First-principles data

Compound  System  Functional  Remark  Total spin magnetic moment (q = 0) [μB]  Smallest Si-Si interatomic distance across the vacant site (charge state 0) [Å]
near-interfacial V_O in a stack of nitrided SiO2 on the polar basal planes of 4H-SiC  0.9 Å into the amorphous SiO2 film, measured from interface 1 (Si-polar (0001) surface of 4H-SiC in contact with nitrided SiO2), site with 2-fold coordination to Si  HSE06  one site in one model  0.00  2.45